crystal  symmetry  system  method  remark  result
ordered HfS$_{0.75}$Se$_{0.75}$Te$_{0.5}$  #6  -  PBE+D3(BJ)  -  density of electronic states g(E) within roughly 0.4 eV on either side of the Fermi level 0.166 states/eV per atom
tungsten disulfide (WS$_{2}$)  #205  -  rev-vdW-DF2  -  density of electronic states g(E) within roughly 0.4 eV on either side of the Fermi level 1.030 states/eV per atom; energy per atom referenced to the R$\bar{3}$m structure 372.5 meV per atom
ordered MnGa$_{0.5}$Al$_{0.5}$  #47  in the ferromagnetic phase  r²SCAN  -  density of electronic states g(E) within roughly 0.4 eV on either side of the Fermi level 0.511 states/eV per atom; spin polarisation in the vicinity of the Fermi level -32.79 %; maximum local spin moment 2.820 Bohr magnetons
ordered Bi$_{2}$Se$_{0.5}$S$_{0.5}$  #164  -  PBE+D3(BJ)  -  density of electronic states g(E) within roughly 0.4 eV on either side of the Fermi level 0.395 states/eV per atom
CoNi$_{2}$Al$_{3}$  #123  +1% (001) biaxial strain  r²SCAN  -  density of electronic states g(E) within roughly 0.4 eV on either side of the Fermi level 0.405 states/eV per atom; spin polarisation in the vicinity of the Fermi level 7.21 %; maximum local spin moment 0.736 Bohr magnetons
MgCr4Te8  R-3m  -  r²SCAN  -  density of electronic states g(E) within roughly 0.4 eV on either side of the Fermi level 0.375 states/eV per atom; spin polarisation in the vicinity of the Fermi level 31.78 %; maximum local spin moment 3.298 Bohr magnetons
monoclinic Mo3ReS5Se3  Pm  biaxial ε∥ = -1.5%, (001) plane  PBE+D3(BJ)  doubtful: the cell may not be fully relaxed  density of electronic states g(E) within roughly 0.4 eV on either side of the Fermi level 0.258 states/eV per atom; energy relative to the unstrained structure 7.110 meV per atom; average in-plane stress (tensile positive) -3.342 GPa
La$_{2}$Ru$_{6}$InSi$_{3}$  #25  uniaxial strain ∥ [001]: +3%, transverse dimensions constant  GGA-PBEsol  -  density of electronic states g(E) within roughly 0.4 eV on either side of the Fermi level 0.836 states/eV per atom; σ (uniaxial, tension positive) 4.705 GPa